Simulation summary

Formula  Space group  Theory  Formation energy per atom [eV per atom]
C16H16CaO5S  Cmc21  r2SCAN+rVV10  -0.43
LiSnPO$_{5}$H  No. 2  r2SCAN meta-GGA  -1.98
WAlGe (tungsten aluminum germanide)  No. 107  r2SCAN meta-GGA  -0.01
Ag2AuGeSe4  I-4  r2SCAN+rVV10  -0.10
SrScRh2  P4/mmm  r2SCAN meta-GGA  -0.56
EuAg$_{2}$Te$_{2}$ (europium silver telluride)  No. 164  r2SCAN+rVV10  -0.82
LiTlPaS$_{3}$ (lithium thallium protactinium sulfide)  No. 63  r2SCAN meta-GGA  -1.47
La$_{6}$EuOsBr$_{12}$ (lanthanum europium osmium bromide)  No. 2  r2SCAN+rVV10  -1.95
Mg$_{2}$Ru$_{3}$Ga$_{5}$ intermetallic  No. 15  r2SCAN meta-GGA  -0.29
Y$_{3}$Pd$_{2}$Ga$_{4}$ intermetallic  No. 12  r2SCAN meta-GGA  -0.89
Cs$_{2}$AgMnSe$_{4}$ (cesium silver manganese selenide)  No. 70  r2SCAN+rVV10  -0.81
WNi$_{3}$ intermetallic  No. 59  r2SCAN meta-GGA  -0.07
ZnBa$_{2}$GeO  No. 11  r2SCAN+rVV10  -1.40
Fe$_{6}$Zn$_{2}$Al intermetallic  No. 12  r2SCAN meta-GGA  0.00
Y3PO3  C2/m  r2SCAN meta-GGA  -3.20
CaGaGe (calcium gallium germanide)  No. 12  r2SCAN meta-GGA  -0.54
C$_{17}$H$_{12}$Br$_{2}$S$_{5}$  No. 2  r2SCAN+rVV10  0.07
Er2Si2O7  P21/c  r2SCAN meta-GGA  -3.54
NpS$_{2}$O$_{8}$  No. 12  r2SCAN+U  -2.03
Pd$_{3}$Se (palladium selenide)  No. 63  r2SCAN meta-GGA  -0.14
C$_{14}$H$_{18}$N$_{2}$S$_{6}$  No. 2  r2SCAN+rVV10  -0.05
In$_{2}$Sc$_{6}$CO  No. 225  r2SCAN meta-GGA  -1.25
WFeIr6  P4/mmm  r2SCAN meta-GGA  -0.27
Mg2Ag3Ge  P63/mmc  r2SCAN meta-GGA  -0.08